the reaction MoH2(EtCp)2* + H* → MoH2(EtCp)* + EtCpH* on Mo(110), EtCpH: 1-ethylcyclopentadiene by harmonic transition-state theory on r²SCAN+rVV10//rev-vdW-DF2 (remark: the same calculation in rev-vdW-DF2 missed its lab check on barriers; an adsorbate's ring lies on the surface, and has nearly left its metal; a much lower path may exist; only an estimate, as no saddle converged) => log10 of the forward rate constant in s⁻¹ (200 °C, per site at unit coverages) -14.4, log10 of the forward rate constant in s⁻¹ (300 °C, per site at unit coverages) -9.5, log10 of the forward rate constant in s⁻¹ (400 °C, per site at unit coverages) -6.1
pristine monoclinic HfO₂(-111), C atom (bonded to 3 H and Al, and to Hf of the surface) of intact adsorbed AlMe3, coverage 0.76 × 10¹⁴ cm⁻² by HSE06 ΔSCF on r²SCAN+rVV10 geometries (remark: not checked against measurements) => core-level C 1s binding-energy shift (relative to C bonded to 3 H and Al in gaseous AlMe3) -0.82 eV